DFT results

ωB97X-D3(BJ) gives gaseous SiH3(OCH2CF3)⁺ (doublet, in loosely held pieces, cation of: (2,2,2-trifluoroethoxy)silane) a distance between the closest pair of silicon and hydrogen atoms of 1.462 Å and a Si–O distance of 1.685 Å.